Simulation summary

According to r²SCAN, Ti (titanium) [#225] has an electron-phonon coupling parameter of 1.124 and a 300 K electron mean free path of 1.702 nm. In experiments on Ti (P63/mmc), the electron–phonon coupling constant is 0.38 (by McMillan's formula, from Tc and Debye temperature, mu* = 0.13).

At the GGA-PBEsol level, B2 ScCu shows an electron-phonon coupling parameter of 0.410 and a 300 K electron mean free path of 4.722 nm.